Simulation summary

Au3In2 (P-3m1)
functional: r²SCAN
remark: has imaginary modes; without LO-TO splitting
highest optical phonon frequency at Γ: 147 cm⁻¹

orthorhombic C12H6N2O4Pb (Pmn21)
functional: r2SCAN+rVV10
remark: without LO-TO splitting
highest optical phonon frequency at Γ: 3231 cm⁻¹

tetragonal InO8P2Sc (I-4m2)
functional: r²SCAN
remark: without LO-TO splitting
highest optical phonon frequency at Γ: 1080 cm⁻¹

natisite-type lithium titanium silicate
functional: r²SCAN
remark: has imaginary modes; without LO-TO splitting
highest optical phonon frequency at Γ: 1008 cm⁻¹

monoclinic BaO8P2V (C2/m)
functional: r2SCAN+U
remark: without LO-TO splitting
highest optical phonon frequency at Γ: 1168 cm⁻¹

HfTe5 (Cmcm)
functional: r2SCAN+rVV10
remark: without LO-TO splitting
highest optical phonon frequency at Γ: 210 cm⁻¹

tetragonal FeO6TaTi (P42nm)
functional: r2SCAN+U
remark: without LO-TO splitting
highest optical phonon frequency at Γ: 841 cm⁻¹

Mg2SnO4 (Pbam)
functional: r²SCAN
remark: without LO-TO splitting
highest optical phonon frequency at Γ: 704 cm⁻¹

cubic Ag4O4STe (P213)
functional: r²SCAN
remark: without LO-TO splitting
highest optical phonon frequency at Γ: 1127 cm⁻¹

tetragonal CsSe4Y (P4/nbm)
functional: r2SCAN+rVV10
remark: without LO-TO splitting
highest optical phonon frequency at Γ: 267 cm⁻¹

monoclinic lithium trihydrogen selenite (Li(H2SeO3)(HSeO3)) (Pc)
functional: r²SCAN
remark: without LO-TO splitting
highest optical phonon frequency at Γ: 3224 cm⁻¹

monoclinic potassium yttrium tungstate (KYW2O8) (C2/c)
functional: r²SCAN
remark: without LO-TO splitting
highest optical phonon frequency at Γ: 940 cm⁻¹

triclinic C2H8NNaO6P2 (P-1)
functional: r2SCAN+rVV10
remark: without LO-TO splitting
highest optical phonon frequency at Γ: 3256 cm⁻¹

triclinic N3SrW (P1)
functional: r²SCAN
remark: without LO-TO splitting
highest optical phonon frequency at Γ: 961 cm⁻¹

orthorhombic B4C4Nb7 (Immm)
functional: r²SCAN
remark: without LO-TO splitting
highest optical phonon frequency at Γ: 743 cm⁻¹

hexagonal As2BaO6 (P63/mcm)
functional: r²SCAN
remark: without LO-TO splitting
highest optical phonon frequency at Γ: 771 cm⁻¹

trigonal BiGeTe3 (P-31m)
functional: r2SCAN+rVV10
remark: without LO-TO splitting
highest optical phonon frequency at Γ: 289 cm⁻¹

monoclinic Cl7KMo2O2 (C2/c)
functional: r2SCAN+U+rVV10
remark: without LO-TO splitting
highest optical phonon frequency at Γ: 1036 cm⁻¹

Ti2V2O7 (C2/m)
functional: r2SCAN+U
remark: has imaginary modes; without LO-TO splitting
highest optical phonon frequency at Γ: 913 cm⁻¹

monoclinic O5SiTiZn (Cc)
functional: r²SCAN
remark: without LO-TO splitting
highest optical phonon frequency at Γ: 1017 cm⁻¹

orthorhombic cesium tetrabromozincate (Cs2ZnBr4) (Pnma)
functional: r2SCAN+rVV10
remark: without LO-TO splitting
highest optical phonon frequency at Γ: 231 cm⁻¹

YMnAlO5 (Pbam)
functional: r2SCAN+U
remark: without LO-TO splitting
highest optical phonon frequency at Γ: 812 cm⁻¹

monoclinic Ni(C2H8N2)(C2O4) (C2/m)
functional: r2SCAN+rVV10
remark: without LO-TO splitting
highest optical phonon frequency at Γ: 3474 cm⁻¹

tetragonal BaF6Mg2 (P4/mmm)
functional: r²SCAN
remark: without LO-TO splitting
highest optical phonon frequency at Γ: 644 cm⁻¹